Computed values

Crystal & System & Functional & Remark & Isotropic O-17 hyperfine coupling of the atom with the most spin (charge state 0) [MHz] \\
\hline
Zn-on-Al substitutional defect near the amorphous Al$_{2}$O$_{3}$/amorphous InGaZnO$_{4}$ heterointerface & d = 1.3 Å from interface 2 into a-Al$_{2}$O$_{3}$, local coordination 4 × O & DFT-HSE06 & one site in one model; this method missed its lab check & -44.4 \\